Simulation summary

Calculations on Mn5Ni3As4 (Pm) with DFT-r2SCAN yield a maximum on-site magnetic moment of 3.96 Bohr magnetons, a Js of 0.89 T, a magnitude of the spin polarisation P at the Fermi energy of 83 % and a FM stabilisation energy against the most favourable competing order of -107 meV per magnetic atom.
Calculations on monoclinic Li2ZnO2 (Cm, #8) with DFT-HSE06 yield a ΔEf of -1.7 eV atom⁻¹.
Calculations on rhombohedral Cr3WO6 (R3, #146) with DFT-HSE06 yield a magnetic moment of 0.0 μ_B/atom.
Calculations on YInO2 (P63/mmc) with DFT-PBE yield an atomic volume of 17 Å³ per atom.
With DFT-HSE06, we obtain for BaBiO2Cl (Cmcm) a ΔEf of -2.1 eV atom⁻¹.
With DFT-PBE, we obtain for orthorhombic PbBiO2I (Cmcm, #63) a magnetic moment of 0.0 μ_B/atom.
Calculations on hexagonal BaFeSiH6 (P-6m2, #187) with DFT-r2SCAN yield a calculated density of 4.48 g/cm³, an atomisation energy per atom of 2.89 eV atom⁻¹ and a DOS at EF of 0.15 per eV per atom.
Calculations on orthorhombic MnFeCoGe2 (Pmma, #51) with DFT-r2SCAN yield a calculated band gap of 0.0 eV.